Simulation summary

In2ZnZr3 (space group P4/mmm), substitutional Pb on the In site, 1 in 18 | DFT (LDA) | density of states within about 0.4 eV of the Fermi level 0.801 states/eV per atom
Cr2NiS4 (space group I41/amd), substitutional Zn on the Ni site, 1 in 4 | r2SCAN-L (remark: doubtful) | density of states within about 0.4 eV of the Fermi level 0.410 states/eV per atom | spin polarisation near the Fermi level 79.50 % | net spin moment of the cell 18.14 μB | largest spin moment on one atom 2.722 μB
PtAuAg2 (space group Pmm2), neutral Ag vacancy (next to 6 Ag, 2 Au and 4 Pt), 32-atom cell | vdW-DF3-opt2 | density of states within about 0.4 eV of the Fermi level 0.414 states/eV per atom
rock-salt ScSe (space group Fm-3m), B substituting for Se, 1 in 16 | SOGGA11 | density of states within about 0.4 eV of the Fermi level 0.590 states/eV per atom